Calculations on AlH2P3O10·2H2O (space group P2/c) with r2SCAN+rVV10 shifted to the HSE06 gap yield a long-wavelength limit of the optical refractive index n∞ of 1.53, an electronic contribution to the dielectric constant of 2.35, an index of refraction n for 589 nm light of 1.54, a static electronic birefringence of 0.035, a double refraction for 589 nm light of 0.036 and a V-number of 94.

With r2SCAN+U shifted to the HSE06 gap, we obtain for MnSiO₃ (space group Pbcn) a long-wavelength limit of the optical refractive index n∞ of 1.71, an electronic contribution to the dielectric constant of 2.92, an index of refraction n for 589 nm light of 1.73, a static electronic birefringence of 0.003, a double refraction for 589 nm light of 0.003 and a V-number of 56. As measured, MnSiO3 (rhodonite, P-1) has a refractive index of 1.733 (at 589 nm) and a size of the birefringence of 0.013 (single crystal, at 589 nm).

With r2SCAN+U+rVV10 shifted to the HSE06 gap, we obtain for K₃Mn₂I₂Cl₅ (space group I4/mmm) a long-wavelength limit of the optical refractive index n∞ of 1.79, an electronic contribution to the dielectric constant of 3.22, an index of refraction n for 589 nm light of 1.83, a static electronic birefringence of 0.038, a double refraction for 589 nm light of 0.045 and a V-number of 31.

Calculations on Ra2NpPuO6 (space group Fm-3m) with r2SCAN shifted to the HSE06 gap yield a long-wavelength limit of the optical refractive index n∞ of 2.05, an electronic contribution to the dielectric constant of 4.22, an index of refraction n for 589 nm light of 2.12, an energy at which direct absorption first reaches 1 per micrometre of 2.86 eV, a computed E_onset − Eg of 0.11 eV and an energy at which direct absorption first reaches 10 per micrometre of 3.33 eV.

With r2SCAN shifted to the HSE06 gap, we obtain for Mg₂SiO₄ (space group Fd3̄m) a long-wavelength limit of the optical refractive index n∞ of 1.67, an electronic contribution to the dielectric constant of 2.78, an index of refraction n for 589 nm light of 1.68, a V-number of 82, an energy at which direct absorption first reaches 1 per micrometre of 7.08 eV and a computed E_onset − Eg of 0.10 eV. Measurements on Mg2SiO4 (forsterite) find a refractive index of 1.67 (at 589 nm, single value for birefringent crystal).

Calculations on Cs₂Ni₂PtSe₄ (space group Fmmm) with r2SCAN+rVV10 shifted to the HSE06 gap yield a long-wavelength limit of the optical refractive index n∞ of 2.62, an electronic contribution to the dielectric constant of 6.85, an index of refraction n for 589 nm light of 3.28, a static electronic birefringence of 0.166, a double refraction for 589 nm light of 0.602 and an energy at which direct absorption first reaches 1 per micrometre of 2.09 eV.

With r2SCAN shifted to the HSE06 gap, we obtain for CuPtTeO₆ (space group C2/c) a long-wavelength limit of the optical refractive index n∞ of 2.32, an electronic contribution to the dielectric constant of 5.39, an index of refraction n for 589 nm light of 2.46, a static electronic birefringence of 0.189, a double refraction for 589 nm light of 0.217 and an energy at which direct absorption first reaches 1 per micrometre of 2.66 eV.

Calculations on Sr₃LaRhO₆ (space group R3̄c) with r2SCAN shifted to the HSE06 gap yield a long-wavelength limit of the optical refractive index n∞ of 2.06, an electronic contribution to the dielectric constant of 4.24, an index of refraction n for 589 nm light of 2.11, a static electronic birefringence of 0.095, a double refraction for 589 nm light of 0.103 and a V-number of 28.